{"compound": "SrCd2As2", "space_group": "P-3m1", "system": "+3% uniaxial strain along [1-100]", "method": "optB88-vdW", "average volume per atom [A^3/atom]": 26.7}
{"compound": "ordered InGa0.5Al0.5O3", "space_group": "R3, no. 146", "system": "(0001) plane strained biaxially by +1.6%, remaining dimensions unchanged", "method": "GGA-PBE", "electron effective mass m* [mₑ]": 0.19}